Simulation summary

Ag₂Al₂SeS₃ in C2, no. 5 was studied in r²SCAN+rVV10, where its total magnetic moment per atom equals 0.00 μB per atom.
Within HSE06, Sr₂MgO₂Cl₂ in I4/mmm, no. 139 is found to have a theoretical energy band gap of 5.27 eV.
Na₄In₃GaGe₄Se₁₆ in P4̄, no. 81 was studied in r²SCAN+rVV10, where its incompressibility equals 23 GPa.
Within DD-r²SCANH with spin-orbit coupling, LiYS₂ in C2/m, no. 12 is found to have a theoretical energy band gap of 3.20 eV.